Simulation summary

MnFe3CoAs4 (Cm, no. 8)
functional: r²SCAN
mean atomic volume: 15.5 Å³ per atom

Mg3Pt5B (P63/mcm, no. 193)
functional: r²SCAN
mean atomic volume: 15.0 Å³ per atom

zinc nickel cyanide (P42/mcm, no. 132), non-spin-polarized
functional: r²SCAN
mean atomic volume: 17.8 Å³ per atom

CdBeF4 (I41/amd, no. 141)
functional: r²SCAN
mean atomic volume: 11.8 Å³ per atom